Simulation summary

m-O₂Zr, Ta on the Zr site complexed with Y on the Zr site, charge -1, spin 1/2, about C1 symmetry, nucleus: Zr with 7 O at 2.05 to 2.28 Å, 3.43 Å from the atom with the most spin; DD-PBE0 on HSE06 geometries (remark: hardly checked against measurements for such a metal; the isotropic part lacks core polarization); axial hyperfine parameter b of ⁹¹Zr (defined by A∥ = a + 2b): 0.59 MHz
HfO₄Zr in Pc, no. 7, Sr on the Hf site complexed with W on the Hf site, polar orthorhombic phase, Hf and Zr in alternate (001) planes, charge +1, spin 1/2, about C1 symmetry, nucleus: Zr with 7 O at 2.02 to 2.33 Å, 2.1 Å from the atom with the most spin; r²SCAN on HSE06 geometries (remark: this charge is never the stable one; the isotropic part lacks core polarization; in a test radical the isotropic part was over 25% off the all-electron value); axial hyperfine parameter b of ⁹¹Zr (defined by A∥ = a + 2b): 0.77 MHz